TaSc2B6(20-21) in P6/mmm | r²SCAN | surface energy 3.20 J/m2
ordered CuIn0.5Al0.5Se0.5S1.5(010) in P1 | r2SCAN+rVV10 | surface energy 0.63 J/m2
Ni4Co3LiSi14(071) in Immm, NM calculation | r²SCAN | surface energy 1.26 J/m2
ε-SnCu3(121) in Pmmn | r²SCAN | surface energy 1.07 J/m2